Simulation summary

Task: estimate the HSE06 on r2SCAN+rVV10 geometries result for a free-standing (112) film of 8 cation layers cut from tetragonal (P42/nmc) ZrO2 (indexed on a 3.6 × 3.6 × 5.2 Å cell, in-plane lattice relaxed, with areas as cut, bare) (remark: not checked against measurements; the film left that phase as it relaxed, and what it became depends on the search).
Answer: surface excess energy per unit area relative to the parent crystal, averaged over both sides 0.901 J/m^2 and energy above the bulk monoclinic (P21/c) polymorph 355.3 meV per cation

Task: estimate the HSE06 on r2SCAN+rVV10 geometries result for a polar o-phase (Pca21) Hf0.5Zr0.5O2 (100) film with 4 layers of metal ions and vacuum on both sides (polar along c, alternating Hf/Zr cation planes, lateral lattice relaxed (areas as cut), bare surfaces named after the polarization direction as cut) (remark: not checked against measurements; the film left that phase as it relaxed, and what it became depends on the search).
Answer: surface excess energy per unit area relative to the parent crystal, averaged over both sides 0.818 J/m^2 and energy above the bulk monoclinic (P21/c) polymorph 392.1 meV per cation